Calculated properties

Task: estimate the r2SCAN+rVV10 result for CaLa2Pt2 in Pmmn.
Answer: volume 29 Å^3/atom